Simulation summary

Formula  Symmetry  System  Functional  Remark  Extrinsic diffusion activation energy (fixed vacancy concentration) [eV]
AlTi2N  P6_3/mmc  La diffusing by the vacancy mechanism, occupying the Al lattice site, associated with a missing Al atom  RPBE on r2SCAN geometries  the same calculation in r2SCAN missed its lab check  0.09
TiRu  Pm-3m  Ga diffusing by the vacancy mechanism, occupying the Ru lattice site, associated with a missing Ru atom  PBEsol on r2SCAN geometries  the same calculation in r2SCAN missed its lab check; an upper bound  4.06